DFT results

amorphous silicon oxycarbide with 9% C and no H (modelled as Si42C10O64), reaction Si-C + NH3 → Si-NH2 + H-C of one molecule with one Si-C bond, at one 1.89 Å bond picked as typical, with the attacked Si bonded to 3 O and 1 C, and the leaving C to 4 Si at angles of 107°, 114° and 117° to the bond; transition-state theory on r2SCAN+rVV10 (remark: not checked against measurements; the glass is a bond-switching model; other bonds change too; may be several orders of magnitude too high; no tunnelling or back reaction); log10 per-bond rate (s⁻¹, equilibrated with 1 bar of gas, 25 °C): -44.3
single Ir atom adsorbed on the Ru(0001) surface at a biaxial tensile strain of 3%; transition-state theory on PBEsol with r2SCAN+rVV10's prefactor (remark: not checked against measurements); single-path hopping rate in the most favorable direction at 25 °C: 3.2 s⁻¹; single-path hopping rate in the most favorable direction at 100 °C: 800 s⁻¹; single-path hopping rate in the most favorable direction at 250 °C: 430000 s⁻¹; single-path hopping rate in the most favorable direction at 400 °C: 1.4e+07 s⁻¹
wurtzite GaN (P6$_3$mc, #186), Mo interstitial, net spin 2 μB at charge +4 and 3 μB at charge +3, in a metastable form at charge +4; r2SCAN meta-GGA (remark: one charge would lose its carrier to a band); generalised configuration coordinate offset ΔQ between the +4 and +3 charge states: 2.47 amu^½ Å; largest shift in atomic position between the relaxed +4 and +3 charge states: 0.15 Å
wurtzite AlN alloyed with Y at 4.17% of the cation sites, stress-free, one quasi-random Al46Y2N48 cell, single domain; HSE06 hybrid DFT (remark: the same calculation in r2SCAN+rVV10 missed its lab check); d33: 6.3 pm/V; d31: -2.6 pm/V; d15: -3.0 pm/V; d$_{33}$,f of a substrate-clamped film along the c axis: 4.60 pm/V
c-Si, pair made of a substitutional S dopant and a substitutional Bi dopant, charge +1, atom: S with 3 Si at 2.30 Å, part of the defect; r2SCAN ΔSCF (remark: such values missed their lab check, which had only other elements; one k-point can split like atoms by about 0.3 eV); initial-state component of the S 2p XPS chemical shift, referenced to sulfur substituting for silicon in the 0 charge state: -0.10 eV
melt-quenched amorphous InGaZnO$_4$ (quench rate 270 K/ps), O atom (bonded to 3 In and 1 Ga; 3.85 Å from the defect) at an O vacancy holding one H (charge -1; as H on metal; the missing O was bonded to 1 In, 1 Ga and 2 Zn; nearest metals Zn at 1.8 Å, In at 2.0 Å, Ga at 2.2 Å, Zn at 2.3 Å and In at 3.4 Å); LAK on r2SCAN geometries (remark: such values missed their lab check; a learned potential made the glass; it may ionize in a larger cell; metals trap two of the electrons, and in HSE06 such forms are almost never as stable as charge +1; includes a lasting rearrangement of the glass; the sign means little, as η is near 1); C_Q (e²qQ/h) of ¹⁷O: 2.68 MHz
Ag (Fm$\bar{3}$m, #225), free-standing (100) slab, 1.85 nm thick,, 9 atomic layers, 300 K, current along [001]; r2SCAN meta-GGA (remark: not checked against measurements); conductance per unit width in the ballistic limit: 19.1 G₀/nm; specific ballistic conductance G$_b$/A: 0.800 ×10¹⁵ S/m²; ballistic G/A as a fraction of the bulk value: 0.934; electrical conductivity normalized to the bulk value for the same constant relaxation time: 0.890
gas-phase dissociation SiMe(SiH3) → Si(SiH3) + CH3; B2GP-PLYP-D3(BJ)//ωB97X-D3(BJ) (remark: not checked against measurements); bond strength (BDE, 0 K): 2.97 eV
isolated system of one neutral palladium atom and one neutral indium atom, lowest electronic state found; scalar-relativistic r2SCAN; highest occupied one-electron energy level at an internuclear separation of 1.4 Å: -3.61 eV; highest occupied one-electron energy level at an internuclear separation of 1.5 Å: -3.73 eV; highest occupied one-electron energy level at an internuclear separation of 1.6 Å: -3.82 eV; highest occupied one-electron energy level at an internuclear separation of 1.8 Å: -3.96 eV; highest occupied one-electron energy level at an internuclear separation of 2 Å: -4.06 eV; highest occupied one-electron energy level at an internuclear separation of 2.2 Å: -4.12 eV
amorphous HfO$_2$ surface with an OH density of 6.7 nm⁻², trichloro(cyclopentadienyl)hafnium adsorbed, 1.19 nm² cell; transition-state theory on r2SCAN+rVV10 (remark: not checked against measurements; one patch of a glass that a learned potential made); Arrhenius activation energy for molecular desorption (250 °C): 2.27 eV; log10 of the pre-exponential factor for molecular desorption in s⁻¹ at 250 °C: 19.2; log10(k$_{des}$/s⁻¹) for molecular desorption at 150 °C: -7.9; log10(k$_{des}$/s⁻¹) for molecular desorption at 250 °C: -2.7; log10(k$_{des}$/s⁻¹) for molecular desorption at 350 °C: 0.8; log10(k$_{des}$/s⁻¹) for molecular desorption at 450 °C: 3.3
PbAu$_5$K$_3$ (Imma, #74), r2SCAN structure, axes a < c < b; LAK + Boltzmann transport with a constant mean free path (remark: the same calculation in r2SCAN missed its lab check; so anisotropic that a polycrystal's value can lie far from the mean); 295 K Hall concentration (unsigned, from the mean Hall coefficient): 0.247 ×10²² cm⁻³; Hall mobility per nm of mean free path at 295 K: 5.90 cm²/Vs
surface reaction CH$_3$C(CH$_2$)N* + O* ⟶ CH$_3$C(CH)N* + OH* on the Ni(111) slab; r2SCAN+rVV10//rev-vdW-DF2 (remark: the same calculation in rev-vdW-DF2 missed its lab check); activation energy E$_a$ (reference: reactants adsorbed separately): 1.01 eV
polar orthorhombic (Pca21) ZrO$_2$ with Y on 6.25% of the cation sites and Ta on 6.25% of the cation sites, (001) film at 0% biaxial strain, one quasi-random Zr28Y2Ta2O64 cell, uniform polarization reversal with oxygen crossing the cation planes, through Pbcm; DFT-LDA (remark: the same calculation in r2SCAN+rVV10 missed its lab check; real films switch at far lower fields); forward-switching intrinsic E$_c$, from the steepest gradient of the energy–polarization path: 14.9 MV/cm; intrinsic coercive field from the maximum slope of the switching path, backward: 15.2 MV/cm
the fcc Ir(111) / D022 Al3Nb(112) junction, listed from the bottom up, matched at 13:3 surface cells, strained by up to 2.2%, each crystal's close-packed rows turned from the last one's by 21°; PBEsol + SOC + Landauer transport (remark: the same calculation in r2SCAN missed its lab check on sharp joins of pure metals; an idealized interface; sensitive to the cell, as the crystal has few channels); area-specific resistance: 8.06 fΩ m²; average reflection probability R for electrons incident from the lower Ir side: 95.9 %; ⟨R⟩ from the top Al$_3$Nb side: 23.9 %; Landauer conductance divided by cross-sectional area: 0.07435 ×10¹⁵ S/m²
appearance of H⁺ from gaseous CH$_2$ClBr under electron impact (co-products: CHClBr + 2 e⁻); CCSD(T)//ωB97X-D3(BJ); thermochemical reaction threshold ΔE(0 K): 17.70 eV
elementary step MoBr$_4$* → MoBr$_3$* + Br* on Br-covered Mo(110) with 5.3 preadsorbed Br atoms per nm², 1.12 nm² cell; RPBE//rev-vdW-DF2 (remark: the layer rearranges into a higher form than its reference, and a lower one may exist; the barrier may be too high, as the path starts above the reactants' lowest state; no saddle, and the path may rise further); energy of the highest point on the proposed reaction path with respect to the isolated adsorbed products: 1.37 eV
the gas-phase ion-pair formation e⁻ + GeMe(OH) → GeMe⁺ + OH⁻ + e⁻; PBE0-D3(BJ)//ωB97X-D3(BJ) (remark: not checked against measurements); thermochemical reaction threshold ΔE(0 K): 9.71 eV
AlMe2F adsorbed on hydroxylated α-Al2O3(0001), with 15.3 bridging OH per nm², coverage 0.73 per nm², intact; r2SCAN+rVV10 (remark: not checked against measurements; counts from the monomer, though the vapour can be largely dimers); adsorption energy (negative if bound): -2.06 eV
gas-phase dissociative ionization e⁻ + NHEt → MeCH=NH + H⁺ + 2 e⁻, parent molecule: ethylaminyl radical; ωB97M-V//ωB97X-D3(BJ) (remark: not checked against measurements); thermochemical reaction threshold ΔE(0 K): 14.57 eV
intermediate in the aqueous cleavage of the Y-O bond of Y(OH)F(H2O)-OY(OH)2(H2O) (a cluster model of Y2O3) by H2O2 (keeping its O-O bond), 3 further explicit waters, etchant at 1 mol/L, a path on which the metal first binds the new group; at this point: with the bond whole and a new group other than water on the metal; B3LYP-D4/C-PCM; length of the Y–O bond to the leaving group: 2.309 Å
bare (110) face of NiAl, C atom (bonded to 2 H, N and C; one of 2 alike) of intact adsorbed HNEt2, coverage 1.08 per nm²; r2SCAN ΔSCF on r2SCAN+rVV10 geometries (remark: not checked against measurements); initial-state part of the C 1s shift (relative to C bonded to 2 H, N and C in gaseous HNEt2, after adding the adsorbate-free surface's work function): 1.69 eV
wurtzite AlN alloyed with Gd at 4.17% of the cation sites, stress-free, one quasi-random Al46Gd2N48 cell, single domain; GGA-PBEsol (remark: the same calculation in r2SCAN+rVV10 missed its lab check); d33: 6.9 pm/V; d31: -2.9 pm/V; d15: -3.6 pm/V; d$_{33}$,f of a substrate-clamped film along the c axis: 4.93 pm/V
aqueous cleavage of the Ge-N bond of Ge(OH)3-NHGeH3 (a cluster model of germanium oxynitride) by F⁻, 3 further explicit waters, etchant at 1 mol/L, associative path; LC-ωPBE-D3(BJ)/SMD//B3LYP-D4 (remark: this method missed its lab check); G(TS4) − G(separated reactants) for Ge-N cleavage at 25 °C: 53.8 kJ mol⁻¹; ΔG$_{PC}$ relative to isolated reactants (T = 25 °C): 17.5 kJ mol⁻¹
amorphous Si$_3$N$_4$ bearing 4.3 NH$_2$ groups and 4.3 NH groups per square nanometer, F atom (bonded to Hf; accepting an H bond from N; F-Hf 1.95 Å) of intact adsorbed HfF4, coverage 0.86 per nm²; HSE06 ΔSCF on r2SCAN+rVV10 geometries (remark: its lab check passed, but had no case like this; one small patch, and a learned potential made the glass; the surface is metastable, as it has a lower form); binding energy E$_b$ of the fluorine 1s level with respect to the vacuum level of the surface without adsorbates (calibrated to one measured line): 688.97 eV
formation of the P(OH)⁺/H⁻ ion pair in electron collisions with free PH(OH) molecules; r2SCAN-D4//ωB97X-D3(BJ) (remark: not checked against measurements); thermochemical reaction threshold ΔE(0 K): 10.97 eV
product complex of the gas-phase silylation Ru(Me-amd)2(CO)2 + Si2H6 → Ru(Me-amd)(SiH3)(CO)2 + SiH3N(C(CH3)(NCH3))(CH3), singlet; Me-amd: N,N'-dimethylacetamidinate; ωB97X-D3(BJ); entropy with respect to the infinitely separated reactants (298 K, 1 bar): -199.8 J/(mol K); sum of Hirshfeld atomic charges Σq over the fragment from reactant 1: 0.10 e
a-In–Ga–Zn–O with cation ratio In:Ga:Zn = 1:3:2, O atom (bonded to 1 In, 1 Ga and 1 Zn at 1.85 to 2.11 Å), defect-free, quenched sample 2; r2SCAN with semicore states (remark: such values missed their lab check; a learned potential made the glass); C_Q (e²qQ/h) of ¹⁷O: 4.90 MHz
gas-phase reaction Zn(NMe2)2 → ZnH(NMe2) + MeN=CH2; PBE0-D3(BJ) (remark: not checked against measurements); enthalpy of activation, ΔH‡, at T = 298 K for one step: 173.6 kJ mol⁻¹; single-step entropy of the transition state relative to the reactants at 298 K and 1 bar: 7 J/(mol K)
rutile (101) TiO$_2$/ZrO$_2$ SL, 1 and 1 cation planes in turn, stress-free, space group Pc, the ideal rutile cell's axes; GGA-PBEsol (remark: not checked against measurements; the cell is polar, so this may be a frozen ferroelectric's response; undoped rutile TiO2 comes out much too soft); polarization estimated from nominal ionic charges: 16.4 μC/cm²
interstitial O in amorphous In-Ga-Zn oxide (In:Ga:Zn = 5:1:6), at a site where it rests at charge 0 as a peroxide ion, with O bonded to Zn at 2.04 Å, In at 2.22 Å, and O bonded to In at 2.36 Å, In at 2.44 Å, In at 2.47 Å; HSE06 hybrid DFT (remark: a learned potential made the glass; not checked against measurements, and a related check on crystals missed; one site in one model; includes a lasting rearrangement of the glass); transition level ε(0/-2) measured from the VBM: 1.45 eV
β-Ga$_2$O$_3$ (C2/m, #12), pair made of a H interstitial and the Ga vacancy, in its lowest form at each charge; r2SCAN meta-GGA (remark: the supercell may bias an open shell's anisotropy; not checked against measurements); P$_{min}$ (q = -1, E$_F$ at VBM), lowest principal value of the elastic dipole tensor P$_{ij}$ (P > 0 for expansion): -11.7 eV; intermediate principal double-force moment of the defect (elastic dipole, positive = expansive), charge -1, Fermi level at the top of the valence band: -4.3 eV; largest principal value of the elastic dipole tensor in charge state -1 with the Fermi level at the VBM (positive for lattice expansion): 5.1 eV
amorphous In-Ga-Zn oxide (In:Ga:Zn = 2:1:1), In atom (bonded to 5 O; 3.27 Å from the defect) at interstitial H (charge -1; as H on metal; nearest metals Zn at 1.7 Å, In at 2.0 Å, Ga at 2.7 Å, In at 3.2 Å and In at 3.3 Å); r2SCAN meta-GGA (remark: such values missed their lab check, which had only other elements; a learned potential made the glass; usually not the lowest form at this charge); ¹¹⁵In quadrupole coupling C_Q (eQV_zz/h): -305 MHz; EFG asymmetry parameter η: 0.28